Calculated properties

amorphous HfO2 with 6.7 OH per nm², then modified (OH replaced by F: 0.8 per nm²), recoil ejection of HfF from the surface, kick along the outward normal to the group HfF as a whole, which has 6 Hf-O bonds to the surface and whose Hf lies 1.67 Å below the highest atom, 1.19 nm² cell at 0 K, one trajectory after a recoil of 15.4 eV
functional: r2SCAN molecular dynamics
remark: may be off, as the trajectory didn't conserve energy well; the fragment may still share charge with the slab where its flight was stopped; a learned potential made the glass
sum of the sphere-projected local magnetic moments on the HfF at 137.63 fs: 0.00 μB
sum of the sphere-projected local magnetic moments on the HfF at 170.62 fs: 0.00 μB
sum of the sphere-projected local magnetic moments on the HfF at 200.13 fs: 0.00 μB
sum of the sphere-projected local magnetic moments on the HfF at 228.26 fs: 0.00 μB
sum of the sphere-projected local magnetic moments on the HfF at 258.12 fs: 0.00 μB